Simulation summary

compound & space group & system & method & remark & result \\
\hline
tetragonal AcZn$_{2}$VN$_{4}$ & I-42m & uniaxial strain ∥ [001]: -1% & r2SCAN+rVV10+SOC & - & strain energy per atom 0.370 meV/atom; stress along the uniaxial loading direction (positive for tension) -0.923 GPa \\
cubic Si$_{4}$C$_{3}$Ge & P-43m & biaxial ε$_{∥}$ = +3%, (001) plane & PBEsol+D3(BJ) & - & strain energy per atom 18.90 meV/atom; average in-plane stress (σ$_{xx}$ + σ$_{yy}$)/2 (tensile > 0) 8.251 GPa \\
CuF3 & P6322 & -3% biaxial strain in the (10-10) plane, other dimensions held & PET-MAD-S 1.6 (machine-learned potential) & - & strain energy per atom 12.61 meV/atom; average in-plane stress (σ$_{xx}$ + σ$_{yy}$)/2 (tensile > 0) -6.860 GPa \\
tetragonal AgCd$_{2}$InS$_{4}$ & I-42m & biaxial ε$_{∥}$ = -1.5%, (001) plane & PBEsol & - & strain energy per atom 1.666 meV/atom; average in-plane stress (σ$_{xx}$ + σ$_{yy}$)/2 (tensile > 0) -0.739 GPa \\
monoclinic Pd$_{2}$Cl$_{5}$F$_{3}$ & Cm & biaxial ε$_{∥}$ = -2.4%, (001) plane & WC & - & strain energy per atom 4.887 meV/atom; average in-plane stress (σ$_{xx}$ + σ$_{yy}$)/2 (tensile > 0) -1.794 GPa \\
rhombohedral CdZn$_{3}$O$_{4}$ & R3m & biaxial ε$_{∥}$ = -2.4%, (11-20) plane & PBEsol & doubtful: two programs disagree under PBEsol & strain energy per atom 8.097 meV/atom \\
tetragonal AgCuMgSnTe$_{4}$ & I-4 & ε = +2% along [001], all other strain components zero & MACE-MPA-0 (machine-learned potential) & - & strain energy per atom 1.837 meV/atom; stress along the uniaxial loading direction (positive for tension) 0.893 GPa \\
monoclinic Mg$_{2}$HfZrN$_{4}$ & P2/m & biaxial ε$_{∥}$ = +1.2%, (010) plane & PET-OMat-S (machine-learned potential) & - & strain energy per atom 4.094 meV/atom; average in-plane stress (σ$_{xx}$ + σ$_{yy}$)/2 (tensile > 0) 4.693 GPa \\
Be2Cd2ZnHgS6 & Cm & +2.25% shear strain between [100] and [010] & BEEF-vdW & - & strain energy per atom 0.551 meV/atom; shear stress τ 0.365 GPa \\
ScAlN2 & R3m & +2% biaxial strain in the (0001) plane & LDA & - & strain energy per atom 9.353 meV/atom; average in-plane stress (σ$_{xx}$ + σ$_{yy}$)/2 (tensile > 0) 6.446 GPa \\
CaFe2Si2 & I4/mmm & -2% uniaxial strain along [100] & HSE06 & doubtful & strain energy per atom 2.094 meV/atom; stress along the uniaxial loading direction (positive for tension) -1.807 GPa \\
trigonal SrSbBiO$_{6}$ & P312 & uniaxial strain ∥ [11-20]: -1.5% & PBEsol & - & strain energy per atom 1.374 meV/atom; stress along the uniaxial loading direction (positive for tension) -1.889 GPa \\